Simulation summary

RPBE gives Al diffusion along the Σ7 (321)[-111] symmetric tilt grain boundary in fcc Ir (remark: the same calculation in r2SCAN missed its lab check) an energy of the substitutional Al above the most stable state of Al there of 0.00 eV, an energy of the pair of substitutional Al and a vacancy on Ir sites above the most stable state of Al there of 1.09 eV and an energy of the Al interstitial or interstitialcy above the most stable state of Al there of 1.03 eV.